First-principles data

Compound; Space group; Functional; Result
YAg2Zn2; I4/mmm; PBEsol+U; density of states within about 0.2 eV of the Fermi level 0.533 states/eV per atom
CsYSe2; R3m; DFT-HSE06; "density 4.841 g/cm³; mean distance to the nearest neighbour 3.062 Å; lattice constant a 4.230 Å; lattice constant c 25.22 Å; mean distance from the Y site to its 6 nearest neighbours 2.895 Å"
AgInTeSe; I212121; HISS+SOC; energy of mixing from AgInTe2 and AgInSe2 in the I-42d structure 13.04 meV/atom
RbAlSi; P-6m2; DFT-r2SCAN; "lattice constant a 4.245 Å; lattice constant c 5.839 Å; density 2.561 g/cm³; mean distance to the nearest neighbour 2.904 Å"